With DFT-PBEsol, we obtain for InVO4 (indium vanadate) (space group Cmcm, no. 63) a lowest q = 0 optical phonon frequency ν_opt (minus sign if imaginary) of 101.8 cm^-1, a direction-averaged lattice contribution to the thermal conductivity at 300 K of 10.45 W/m·K and a mean κ_lat of the monoisotopic crystal at T = 300 K of 10.46 W/m·K.
Calculations on GaCo2Ge (space group Fm-3m, no. 225) with DFT (LDA) yield a lowest q = 0 optical phonon frequency ν_opt (minus sign if imaginary) of 186.1 cm^-1.
With HISS, we obtain for WVNb (space group P-3m1, no. 164) (remark: doubtful: it relaxed to a cell whose proportions differ from the given one's by over 8%) a lowest q = 0 optical phonon frequency ν_opt (minus sign if imaginary) of 128.6 cm^-1.
With MACE-MPA-0 (machine-learned potential), we obtain for Pb7Se4Te3 (space group R3m, no. 160) a lowest q = 0 optical phonon frequency ν_opt (minus sign if imaginary) of 19.86 cm^-1.
Calculations on In2AlAs2Bi (space group Cm, no. 8) with DFT-r2SCAN yield a lowest q = 0 optical phonon frequency ν_opt (minus sign if imaginary) of 36.73 cm^-1, a direction-averaged lattice contribution to the thermal conductivity at 300 K of 7.573 W/m·K and a mean κ_lat of the monoisotopic crystal at T = 300 K of 7.577 W/m·K.
Calculations on B7N5P2 (space group I-4m2, no. 119) with PET-OMat-S+D3(BJ) (machine-learned potential) yield a lowest q = 0 optical phonon frequency ν_opt (minus sign if imaginary) of 192.7 cm^-1, a direction-averaged lattice contribution to the thermal conductivity at 300 K of 166.6 W/m·K, a phonon thermal conductivity perpendicular to the c-axis at 300 K of 208.4 W/m·K and a mean κ_lat of the monoisotopic crystal at T = 300 K of 189.4 W/m·K.
Calculations on 1T-vanadium disulfide (space group P-3m1, no. 164) with rVV10 yield a lowest q = 0 optical phonon frequency ν_opt (minus sign if imaginary) of 174.8 cm^-1.
With DFT-PBEsol, we obtain for AgYS2 (space group C2, no. 5) a lowest q = 0 optical phonon frequency ν_opt (minus sign if imaginary) of 53.20 cm^-1, an average high-frequency dielectric constant of 8.134 and a static refractive index n(0) averaged over directions of 2.852.
Calculations on vanadium aluminum carbide MAX phase ((11-20) in-plane biaxial strain of -1%) with MACE-MPA-0 (machine-learned potential) yield a lowest q = 0 optical phonon frequency ν_opt (minus sign if imaginary) of 107.0 cm^-1.
Calculations on MoVW2 (space group Fm-3m, no. 225) with DFT-r2SCAN yield a lowest q = 0 optical phonon frequency ν_opt (minus sign if imaginary) of 169.8 cm^-1.
Calculations on NbAs (niobium arsenide) (space group P4/nmm, no. 129) (at the lattice parameters of HfAs) with PET-MAD-S 1.6 (machine-learned potential) yield a lowest q = 0 optical phonon frequency ν_opt (minus sign if imaginary) of -35.98 cm^-1.
With DFT-r2SCAN, we obtain for ZrS2 (zirconium disulfide) (space group Fd-3m, no. 227) a lowest q = 0 optical phonon frequency ν_opt (minus sign if imaginary) of 59.57 cm^-1.
With DFT-PBEsol, we obtain for LiAgMoO4 (space group I-4) a lowest q = 0 optical phonon frequency ν_opt (minus sign if imaginary) of 67.40 cm^-1, an average high-frequency dielectric constant of 3.673, a static refractive index n(0) averaged over directions of 1.917 and a ne − no of 0.142.
With GFN1-xTB (tight binding), we obtain for Ga5P4Sb (space group Imm2, no. 44) ((100) in-plane biaxial strain of +1%) a lowest q = 0 optical phonon frequency ν_opt (minus sign if imaginary) of 41.67 cm^-1.
Calculations on NiCoIn2Sb2 (space group R3m, no. 160) ((10-10) in-plane biaxial strain of +0.5%) with DFT-PBEsol yield a lowest q = 0 optical phonon frequency ν_opt (minus sign if imaginary) of 75.43 cm^-1.
With PET-OMat-S (machine-learned potential), we obtain for PbSn3Si2 (space group Imm2, no. 44) ((100) in-plane biaxial strain of +2.4%) a lowest q = 0 optical phonon frequency ν_opt (minus sign if imaginary) of 35.51 cm^-1.